Computed values

We ran r²SCAN on CsV2Se2F (P4/mmm) and found that its enthalpy of formation is -1.66 eV atom⁻¹. We ran r²SCAN on Mo5Be2B4 (Cmmm) and found that its enthalpy of formation is -0.44 eV atom⁻¹. We ran rev-vdW-DF2 on Ba2PoI2 (R-3m, #166) and found that its enthalpy of formation is -1.72 eV atom⁻¹. We ran r²SCAN on Lu2Co7 (R-3m, #166) and found that its enthalpy of formation is -0.14 eV atom⁻¹. We ran PBE on SiH (P-3m1, #164) and found that its enthalpy of formation is 0.03 eV atom⁻¹. When Na6Ni3O10 (C2/m) is calculated with r²SCAN, the enthalpy of formation is -1.21 eV atom⁻¹. When Cs2Ge5 (P6_3/mmc, #194) is calculated with r²SCAN, the enthalpy of formation is -0.13 eV atom⁻¹. When CsPbCl3 (Imma, #74) is calculated with r²SCAN+rVV10, the enthalpy of formation is -1.82 eV atom⁻¹.